Computed values

formula & case & method & remark & result \\
\hline
bare Mo(110) slab & reaction Mo(CO)6 → Mo(CO)5* + CO* at a full inhibitor layer of pivalic acid (bound by tBuCOOH → C5H9O* + O* + ½ H2; 2.6 per nm²), surface cell area 1.54 nm² & r2SCAN+rVV10 & not checked against measurements & E_TS − E(separated reactants) 2.14 eV; barrier height measured from the adsorbed state 2.59 eV; shift of the transition-state energy by the inhibitor, inhibited less uninhibited surface, each at its best site 7.45 eV; reaction energy to the adsorbed products, relative to the separated reactants -0.40 eV \\
InGaZnO4 in a low-density amorphous state at 5.24 g/cm³ & O atom (bonded to 2 In and 2 Ga; 3.29 Å from the defect) at an O vacancy holding one H (charge +1; as H on metal; the missing O was bonded to 2 Ga and 1 Zn; nearest metals Ga at 1.8 Å, Ga at 2.1 Å, Zn at 2.7 Å, In at 3.6 Å and In at 3.9 Å) & r2SCAN & such values missed their lab check; a learned potential made the glass; the sign means little, as η is near 1 & C_Q (e²qQ/h) of ¹⁷O 3.45 MHz; quadrupolar asymmetry 0.92 \\
fluorinated rutile-type TiO2(110) (restructured, F in on-top and bridging positions) after a surface uptake of 1.7 HF nm⁻² & 1.15 nm² supercell & rev-vdW-DF2//r2SCAN+rVV10 & a rebuilt layer, which a real surface needn't reach; sensitive to the slab's thickness & change in the vacuum level from the unmodified surface, with potentials aligned deep in the slab -0.39 eV \\
chlorine-covered Si(001) with a (2×1) reconstruction & reaction AsH3(g) + Cl* → AsH2* + HCl(g) (exchange with a surface group; the two bonds swap partners) at a surface Si atom, cell area 2.36 nm² & r2SCAN+rVV10 & - & change in zero-point energy from the adsorbed initial state to the transition state -0.03 eV; zero-point vibrational energy (ZPVE) correction to the transition state energy with respect to the isolated reactants -0.01 eV; ZPE correction to E_ads (before reaction) 0.02 eV; change in zero-point energy from isolated reactants to isolated products -0.01 eV \\
BH2OC(CH3)(CHC(CH3)(O))/Ru(10-11) & - & rev-vdW-DF2 & this method missed its lab check; some starts fell apart, so it may be short-lived & ΔE_ads (negative for stable adsorption) -2.92 eV; formation energy w.r.t. BH3(g) + H2O(g) + CH4(g) + H2(g) 0.64 eV \\
hydroxylated monoclinic HfO2(-111) with 2.3 terminal and 2.3 bridging OH/nm² & reaction O-H* + O-Hf(NMe2)3* → (O)2Hf(NMe2)2* + HNMe2 (later ligand exchange; following O-H* + Hf(NMe2)4 → O-Hf(NMe2)3* + HNMe2; the grafted Hf is bonded to two O of the surface), 1.31 nm² supercell & transition-state theory on ωB97M-V//r2SCAN+rVV10 & r2SCAN+rVV10 missed its lab check on barriers; the products lie above the transition state & log10 k (k in s⁻¹) at 100 °C -5.2; log10 k (k in s⁻¹) at 200 °C -1.3; log10 k (k in s⁻¹) at 300 °C 1.3; log10 k (k in s⁻¹) at 400 °C 3.1 \\
4H-SiC (P63mc) at a substitutional Ga doping level of 7.6×10²⁰/cm³ (1.56% of Si lattice sites) & periodic array of neutral dopants, site beside 4 C (hexagonal), at the undoped r2SCAN lattice, site symmetry 3m & r2SCAN & not checked against measurements; another form is close in energy, and other methods may prefer it & c-axis lattice strain upon cell relaxation 0.153 %; linear strain transverse to c on releasing the cell constraint 0.085 %; fractional lattice constant change divided by dopant number density 1.42 Å3; calculated band gap change due to dopant-induced lattice strain alone -0.003 eV \\
trimethyl(pyrrolidino)silane adsorbed on bare α-MoO3(010) & undissociated, 0.77 molecules/nm² & r2SCAN+rVV10 & the gap nearly closes, so it's sensitive to the cell and method; at best metastable, as a reacted form is lower in r2SCAN+rVV10 & shortest adsorbate-surface H(ads)···O(surf) contact (non-bonded) 2.38 angstrom; largest change in d(Si–N) from the free to the adsorbed molecule 0.054 angstrom; largest change in d(C–N) from the free to the adsorbed molecule -0.016 angstrom; largest change in d(Si–C) from the free to the adsorbed molecule -0.013 angstrom \\